Simulation summary

methylated amorphous SiO2 (a model of SiOCH), with 2.8 Si-CH3 and 1.4 OH per nm², reaction O-H* + AsH3 → O-AsH2* + H2, 1.45 nm² cell, gas at 10 Pa
functional: transition-state theory on ωB97M-V//r²SCAN+rVV10
remark: r2SCAN+rVV10 missed its lab check on sticking probabilities; one patch of a glass that a learned potential made; the slab may have a lower form
E_a(from adsorbed state, 250 °C) in the Arrhenius rate law: 2.71 eV
log10 of the forward rate constant from the adsorbed state (s⁻¹) at 250 °C: -15.2
log10(k_−1/s⁻¹) for the reverse step at 250 °C: -11.1
log10 γ (γ = reaction probability per collision) at 250 °C: -26.8